Computed values

At the r²SCAN level, Sr4Mn2Cr2O11 in I4mm shows a ΔEf of -2.6 eV/atom.